Simulation summary

Task: estimate the r2SCAN ΔSCF on r2SCAN+rVV10 geometries result for a C atom (bonded to 3 H and N; one of 3 alike) of intact adsorbed AlH3(NMe3) on pristine ruthenium (0001) substrate (areal coverage of 0.99 per square nanometer) (remark: not checked against measurements).
Answer: initial-state part of the C 1s shift (relative to C bonded to 3 H and N in gaseous AlH3(NMe3), after adding the adsorbate-free surface's work function) 2.03 eV

Q: What does r2SCAN ΔSCF on r2SCAN+rVV10 geometries give for a C atom (in C8H24N4Ta; bonded to 3 H and N; one of 8 alike) of reacted Ta(NMe2)5 (split into C8H24N4Ta (on Mo) and C2H6N (on Mo)) on pristine molybdenum (110) substrate (areal coverage of 0.89 per square nanometer) (remark: not checked against measurements; other products may be lower)?
A: The initial-state part of the C 1s shift (relative to C bonded to 3 H and N in gaseous Ta(NMe2)5, after adding the adsorbate-free surface's work function) is 1.57 eV.